Formula & Symmetry & Case & Theory & Formation energy with Fermi level in mid gap [eV] \\
\hline
LaVO4 & P21/c & Cr on V's site, in the growth that favours it most & r2SCAN with HSE06 band edges & -0.29 \\